Simulation summary

pristine (100) surface of TiN, reaction InMe3 → C3H8In* + H* (by C-H scission, on the surface's metal atoms; InMe3 = trimethylindium) at a full inhibitor layer of butanethiol (bound by BuSH → C4H9S* + ½ H2; 5.6 per nm²), less one molecule per cell,, slab cell with a surface area of 1.78 nm²
functional: rev-vdW-DF2//r²SCAN+rVV10
remark: not checked against measurements; from a constrained structure, not a true saddle; the reference layer relaxed to a lower form
ΔE‡ relative to the separated reactants: 2.38 eV
change in transition-state energy due to the inhibitor (inhibited − uninhibited, most favorable site on each): 1.69 eV

hydroxylated monoclinic HfO2(-111), with 2.3 terminal OH and 2.3 bridging OH per nm², bis(ethylcyclopentadienyl)ruthenium adsorbed on a full inhibitor layer of aniline (bound by aniline + OH* → C6H6N* + H2O; 4.6 per nm²), less one molecule per cell,, 1.31 nm² cell, gas at 10 Pa
functional: transition-state theory on optB88-vdW//r²SCAN+rVV10
remark: not checked against measurements; with estimated vibrations
common logarithm of the fraction of sites occupied by the intact molecule at equilibrium at 250 °C, disregarding reactions: -5.3

a-SiO2 (4.1 OH/nm²), reaction [C8H17O3P]H* + MoCl5 → [C8H17O3P]MoCl4* + HCl at a full inhibitor layer of octylphosphonic acid (bound by OctPO3H2 + OH* → PC8H18O3* + H2O; 4.1 per nm²), less one molecule per cell,, 1.45 nm² supercell, gas pressure 10 Pa
functional: transition-state theory on optB88-vdW//r²SCAN+rVV10
remark: not checked against measurements; from a constrained structure, not a true saddle; one patch of a glass that a learned potential made; the products lie above the transition state; the reference layer relaxed to a lower form; the slab has a lower form; with estimated vibrations
log10 of the rate constant from the adsorbed state in s⁻¹ at 400 °C: 2.3